{"compound": "intermediate of the gas-phase ligand exchange IrF6 + Al(N(CH3)2)3 → Ir(N(CH3)2)F5 + Al(N(CH3)2)2F", "system": "quartet, whose only reacting bonds are the old Al-N and the new Al-F", "method": "ωB97X-D3(BJ)", "remark": "spin-contaminated", "Ir–F separation for the bond that undergoes scission in the reaction [Å]": 4.70, "Mayer bond order for the iridium–fluorine bond that undergoes cleavage in the reaction": 0.00, "Al–N separation for the bond that undergoes scission in the reaction [Å]": 2.04, "Mayer bond order for the aluminum–nitrogen bond that undergoes cleavage in the reaction": 0.55, "iridium–nitrogen distance for the bond that the reaction forms [Å]": 3.69, "Mayer bond order of the new Ir–N bond made by the reaction": 0.00}
{"compound": "IrH2F4 + H2 → IrH3F3 + HF (gas-phase protonolysis)", "method": "ωB97X-D3(BJ)", "remark": "a species has a lower, rearranged form", "length of the reacting Ir–F bond in the first reactant [Å]": 1.89, "Mayer's bond order for the reacting iridium-fluorine bond in the first-listed reactant": 0.82, "Ir partial charge in the first reactant (Hirshfeld scheme) [e]": 0.66}